Task: estimate the HSE result for monoclinic (P21/c) ZrO2 with Nb on 6.25% of the cation sites and N on 3.12% of the anion sites (stress-free, one quasi-random Zr30Nb2O62N2 cell) (remark: not checked against measurements).
Answer: smallest of the three pseudocubic lattice parameters 5.138 Å, intermediate pseudocubic lattice constant 5.184 Å and long-axis lattice parameter of the pseudocubic cell 5.322 Å

Task: estimate the DFT-LDA result for tetragonal (P42/nmc) ZrO2 with Sb on 6.25% of the cation sites and compensating vacancies on 1.56% of the O sites (stress-free, one quasi-random Zr30Sb2O63 cell) (remark: not checked against measurements).
Answer: smallest of the three pseudocubic lattice parameters 5.047 Å, intermediate pseudocubic lattice constant 5.053 Å and long-axis lattice parameter of the pseudocubic cell 5.120 Å

Task: estimate the DFT-LDA result for Ba-substituted m-phase ZrO2 (P21/c) with a Ba cation fraction of 3.12% and a compensating O-vacancy fraction of 1.56% (+3% biaxial strain relative to the polar phase's (111) plane, lowest-energy orientation for this phase, one Zr31BaO63 SQS cell) (remark: not checked against measurements).
Answer: smallest of the three pseudocubic lattice parameters 4.958 Å, intermediate pseudocubic lattice constant 5.123 Å and long-axis lattice parameter of the pseudocubic cell 5.329 Å

Q: What does DFT-LDA give for tetragonal P42/nmc ZrO2 with Sc substituting 18.8% of the cation sites and charge-compensating vacancies on 4.69% of the O sites (zero stress, one Zr26Sc6O61 special quasirandom structure (SQS)) (remark: not checked against measurements)?
A: The smallest of the three pseudocubic lattice parameters is 5.023 Å, the intermediate pseudocubic lattice constant is 5.024 Å and the long-axis lattice parameter of the pseudocubic cell is 5.038 Å.

Task: estimate the GGA-PBEsol result for the antipolar Pbca phase of Hf0.5Zr0.5O2 with Zn substituted on 3.12% of the cation sites and 1.56% of the O sites vacant for charge compensation (zero stress, one Zr16Hf15ZnO63 special quasirandom structure (SQS)) (remark: not checked against measurements).
Answer: smallest of the three pseudocubic lattice parameters 5.004 Å, intermediate pseudocubic lattice constant 5.071 Å and long-axis lattice parameter of the pseudocubic cell 5.227 Å

Q: What does GGA-PBEsol give for tetragonal P42/nmc ZrO2 with La substituting 6.25% of the cation sites and charge-compensating vacancies on 1.56% of the O sites (-2% biaxial strain relative to the polar phase's (111) plane, lowest-energy orientation for this phase, one Zr30La2O63 SQS cell) (remark: not checked against measurements)?
A: The smallest of the three pseudocubic lattice parameters is 5.095 Å, the intermediate pseudocubic lattice constant is 5.100 Å and the long-axis lattice parameter of the pseudocubic cell is 5.207 Å.

Task: estimate the GGA-PBEsol result for (Y, F)-codoped ZrO2 in the antipolar Pbca structure (3.12% cation and 1.56% anion substitution, respectively) (zero stress, one Zr31YO63F special quasirandom structure (SQS)) (remark: not checked against measurements).
Answer: smallest of the three pseudocubic lattice parameters 5.031 Å, intermediate pseudocubic lattice constant 5.084 Å and long-axis lattice parameter of the pseudocubic cell 5.255 Å

Q: What does GGA-PBEsol give for tetragonal (P42/nmc) ZrO2 with Y on 12.5% of the cation sites and compensating vacancies on 3.12% of the O sites, with the dopants clustered on neighbouring sites (Zr28Y4O62 supercell, cell shape and volume relaxed to zero stress)?
A: The smallest of the three pseudocubic lattice parameters is 5.104 Å, the intermediate pseudocubic lattice constant is 5.106 Å and the long-axis lattice parameter of the pseudocubic cell is 5.150 Å.

Q: What does r2SCAN+rVV10 give for tetragonal (P42/nmc) HfO2 with Te on 6.25% of the cation sites (stress-free, one quasi-random Hf30Te2O64 cell) (remark: not checked against measurements; the tetragonal cell is distorted, and is tetragonal only on average)?
A: The smallest of the three pseudocubic lattice parameters is 5.080 Å, the intermediate pseudocubic lattice constant is 5.088 Å and the long-axis lattice parameter of the pseudocubic cell is 5.199 Å.

Task: estimate the r2SCAN+rVV10 result for t-phase Hf0.75Zr0.25O2 (space group P42/nmc) (zero stress, one Hf24Zr8O64 special quasirandom structure (SQS)).
Answer: smallest of the three pseudocubic lattice parameters 5.055 Å, intermediate pseudocubic lattice constant 5.055 Å and long-axis lattice parameter of the pseudocubic cell 5.184 Å

Q: What does HSE give for tetragonal P42/nmc HfO2 with Lu substituting 6.25% of the cation sites and charge-compensating vacancies on 1.56% of the O sites (zero stress, one Hf30Lu2O63 special quasirandom structure (SQS)) (remark: not checked against measurements)?
A: The smallest of the three pseudocubic lattice parameters is 5.072 Å, the intermediate pseudocubic lattice constant is 5.077 Å and the long-axis lattice parameter of the pseudocubic cell is 5.162 Å.

Task: estimate the r2SCAN+rVV10 result for Fe-substituted m-phase ZrO2 (P21/c) with a Fe cation fraction of 6.25% and a compensating O-vacancy fraction of 1.56% (zero stress, one Zr30Fe2O63 special quasirandom structure (SQS)) (remark: not checked against measurements).
Answer: smallest of the three pseudocubic lattice parameters 5.131 Å, intermediate pseudocubic lattice constant 5.200 Å and long-axis lattice parameter of the pseudocubic cell 5.298 Å

Q: What does HSE give for P21/c Hf0.5Zr0.5O2 co-doped with 3.12% Y and 3.12% Sc on the cation sublattice, charge-compensated by vacancies on 1.56% of O sites (zero stress, one Hf15Zr15YScO63 special quasirandom structure (SQS)) (remark: not checked against measurements)?
A: The smallest of the three pseudocubic lattice parameters is 5.153 Å, the intermediate pseudocubic lattice constant is 5.194 Å and the long-axis lattice parameter of the pseudocubic cell is 5.312 Å.

Task: estimate the DFT-LDA result for Cr-substituted m-phase HfO2 (P21/c) with a Cr cation fraction of 12.5% and a compensating O-vacancy fraction of 3.12% (zero stress, one Hf28Cr4O62 special quasirandom structure (SQS)) (remark: not checked against measurements).
Answer: smallest of the three pseudocubic lattice parameters 5.043 Å, intermediate pseudocubic lattice constant 5.082 Å and long-axis lattice parameter of the pseudocubic cell 5.210 Å

Task: estimate the GGA-PBEsol result for strontium-doped tetragonal HfO2 (P42/nmc) with a dopant cation fraction of 6.25%, compensating oxygen vacancies at a site fraction of 3.12% and the dopants filling neighboring cation planes one by one along the polar phase's c direction (Hf30Sr2O62 supercell, cell shape and volume relaxed to zero stress) (remark: not checked against measurements; the tetragonal cell is distorted, and is tetragonal only on average).
Answer: smallest of the three pseudocubic lattice parameters 5.094 Å, intermediate pseudocubic lattice constant 5.106 Å and long-axis lattice parameter of the pseudocubic cell 5.142 Å

Q: What does GGA-PBEsol give for Al/V co-doped tetragonal HfO2 (P42/nmc) with 3.12% Al and 3.12% V on the cation sites (zero stress, one Hf30AlVO64 special quasirandom structure (SQS)) (remark: not checked against measurements; the tetragonal cell is distorted, and is tetragonal only on average)?
A: The smallest of the three pseudocubic lattice parameters is 5.042 Å, the intermediate pseudocubic lattice constant is 5.043 Å and the long-axis lattice parameter of the pseudocubic cell is 5.173 Å.

Q: What does DFT-LDA give for nitrogen-doped HfO2, monoclinic P21/c polymorph, 3.12% anion-site substitution, 1.56% of O sites vacant as compensation (epitaxially constrained to the polar phase's -2% biaxially strained (111) plane, in its own most stable orientation, Hf32O61N2 cell) (remark: not checked against measurements; the monoclinic phase is strongly distorted)?
A: The smallest of the three pseudocubic lattice parameters is 4.987 Å, the intermediate pseudocubic lattice constant is 5.095 Å and the long-axis lattice parameter of the pseudocubic cell is 5.278 Å.

Task: estimate the r²SCAN result for La/Nb co-doped tetragonal ZrO2 (P42/nmc) with 6.25% La and 6.25% Nb on the cation sites (zero stress, one Zr28La2Nb2O64 special quasirandom structure (SQS)) (remark: not checked against measurements).
Answer: smallest of the three pseudocubic lattice parameters 5.123 Å, intermediate pseudocubic lattice constant 5.139 Å and long-axis lattice parameter of the pseudocubic cell 5.256 Å

Q: What does GGA-PBEsol give for polar orthorhombic (Pca21) Hf0.5Zr0.5O2 with La on 6.25% of the cation sites and compensating vacancies on 1.56% of the O sites (clamped to the polar phase's (111) plane at -1% biaxial strain, in its own lowest orientation, one quasi-random Hf15Zr15La2O63 cell) (remark: not checked against measurements)?
A: The smallest of the three pseudocubic lattice parameters is 5.045 Å, the intermediate pseudocubic lattice constant is 5.095 Å and the long-axis lattice parameter of the pseudocubic cell is 5.244 Å.

Task: estimate the GGA-PBEsol result for Al/Nb co-doped tetragonal HfO2 (P42/nmc) with 3.12% Al and 3.12% Nb on the cation sites (zero stress, one Hf30AlNbO64 special quasirandom structure (SQS)) (remark: not checked against measurements; the tetragonal cell has distorted in this method).
Answer: smallest of the three pseudocubic lattice parameters 5.044 Å, intermediate pseudocubic lattice constant 5.074 Å and long-axis lattice parameter of the pseudocubic cell 5.208 Å

Task: estimate the r2SCAN+rVV10 result for tetragonal P42/nmc Hf0.5Zr0.5O2 with Al substituting 6.25% of the cation sites and charge-compensating vacancies on 1.56% of the O sites (+3% biaxial strain relative to the polar phase's (111) plane, lowest-energy orientation for this phase, one Hf15Zr15Al2O63 SQS cell) (remark: not checked against measurements; the tetragonal cell is distorted, and is tetragonal only on average).
Answer: smallest of the three pseudocubic lattice parameters 5.089 Å, intermediate pseudocubic lattice constant 5.100 Å and long-axis lattice parameter of the pseudocubic cell 5.235 Å

Q: What does GGA-PBEsol give for the antipolar Pbca phase of ZrO2 with Gd substituted on 6.25% of the cation sites and 1.56% of the O sites vacant for charge compensation (-1% biaxial strain relative to the polar phase's (111) plane, lowest-energy orientation for this phase, one Zr30Gd2O63 SQS cell) (remark: not checked against measurements)?
A: The smallest of the three pseudocubic lattice parameters is 5.030 Å, the intermediate pseudocubic lattice constant is 5.089 Å and the long-axis lattice parameter of the pseudocubic cell is 5.242 Å.

Task: estimate the DFT-LDA result for Al,Ti-codoped t-Hf0.5Zr0.5O2 (P42/nmc) with 12.5% Al and 6.25% Ti on the cation sublattice and 3.12% of O sites vacant for charge compensation (zero stress, one Hf13Zr13Al4Ti2O62 special quasirandom structure (SQS)) (remark: not checked against measurements).
Answer: smallest of the three pseudocubic lattice parameters 4.979 Å, intermediate pseudocubic lattice constant 4.993 Å and long-axis lattice parameter of the pseudocubic cell 5.114 Å

Task: estimate the r2SCAN+rVV10 result for antipolar o-Hf0.5Zr0.5O2 (Pbca) with 6.25% of cation sites occupied by Ga and 6.25% by Ta (zero stress, one Hf14Zr14Ga2Ta2O64 special quasirandom structure (SQS)) (remark: not checked against measurements).
Answer: smallest of the three pseudocubic lattice parameters 4.986 Å, intermediate pseudocubic lattice constant 5.045 Å and long-axis lattice parameter of the pseudocubic cell 5.213 Å

Q: What does r2SCAN+rVV10 give for monoclinic (P21/c) ZrO2 with Mg on 3.12% of the cation sites and Nb on 6.25% of the cation sites (stress-free, one quasi-random Zr29Nb2MgO64 cell) (remark: not checked against measurements)?
A: The smallest of the three pseudocubic lattice parameters is 5.110 Å, the intermediate pseudocubic lattice constant is 5.216 Å and the long-axis lattice parameter of the pseudocubic cell is 5.279 Å.

Q: What does GGA-PBEsol give for tetragonal (P42/nmc) HfO2 with Ce on 9.38% of the cation sites (stress-free, one quasi-random Hf29Ce3O64 cell)?
A: The smallest of the three pseudocubic lattice parameters is 5.078 Å, the intermediate pseudocubic lattice constant is 5.087 Å and the long-axis lattice parameter of the pseudocubic cell is 5.181 Å.

Task: estimate the GGA-PBEsol result for Ce-doped Pbcn HfO2 (3.12 cat.% Ce) (zero stress, one Hf31CeO64 special quasirandom structure (SQS)).
Answer: smallest of the three pseudocubic lattice parameters 4.925 Å, intermediate pseudocubic lattice constant 5.208 Å and long-axis lattice parameter of the pseudocubic cell 5.711 Å

Q: What does r²SCAN give for nitrogen-doped Hf0.5Zr0.5O2, monoclinic P21/c polymorph, 3.12% anion-site substitution, 1.56% of O sites vacant as compensation (zero stress, one Hf16Zr16O61N2 special quasirandom structure (SQS)) (remark: not checked against measurements)?
A: The smallest of the three pseudocubic lattice parameters is 5.143 Å, the intermediate pseudocubic lattice constant is 5.201 Å and the long-axis lattice parameter of the pseudocubic cell is 5.316 Å.

Task: estimate the DFT-LDA result for tetragonal P42/nmc HfO2 with Gd substituting 12.5% of the cation sites and charge-compensating vacancies on 3.12% of the O sites (+2% biaxial strain relative to the polar phase's (111) plane, lowest-energy orientation for this phase, one Hf28Gd4O62 SQS cell) (remark: not checked against measurements; the tetragonal cell is distorted, and is tetragonal only on average).
Answer: smallest of the three pseudocubic lattice parameters 5.108 Å, intermediate pseudocubic lattice constant 5.113 Å and long-axis lattice parameter of the pseudocubic cell 5.113 Å

Task: estimate the r2SCAN+rVV10 result for tetragonal P42/nmc ZrO2 with Sr substituting 3.12% of the cation sites and charge-compensating vacancies on 1.56% of the O sites (+1% biaxial strain relative to the polar phase's (111) plane, lowest-energy orientation for this phase, one Zr31SrO63 SQS cell) (remark: not checked against measurements).
Answer: smallest of the three pseudocubic lattice parameters 5.118 Å, intermediate pseudocubic lattice constant 5.122 Å and long-axis lattice parameter of the pseudocubic cell 5.228 Å

Task: estimate the r²SCAN result for antipolar orthorhombic (Pbca) ZrO2 with La on 12.5% of the cation sites and compensating vacancies on 3.12% of the O sites, with the dopants filling adjacent cation planes in turn, normal to the polar phase's a axis (Zr28La4O62 supercell, cell shape and volume relaxed to zero stress) (remark: not checked against measurements).
Answer: smallest of the three pseudocubic lattice parameters 5.116 Å, intermediate pseudocubic lattice constant 5.174 Å and long-axis lattice parameter of the pseudocubic cell 5.342 Å

Task: estimate the r²SCAN result for Ge-doped antipolar o-ZrO2 (Pbca) with Ge on 3.12% of cation sites and 1.56% of O sites vacant without charge compensation (zero stress, one Zr31GeO63 special quasirandom structure (SQS)) (remark: not checked against measurements).
Answer: smallest of the three pseudocubic lattice parameters 5.041 Å, intermediate pseudocubic lattice constant 5.112 Å and long-axis lattice parameter of the pseudocubic cell 5.278 Å